Simulation summary

Crystal; Symmetry; Functional; Result
SrLaAuGa; F-43m; HSE06; bulk modulus K 49 GPa
PtGe3Se4Te4; Cm; rVV10; average volume per atom 26.0 A^3/atom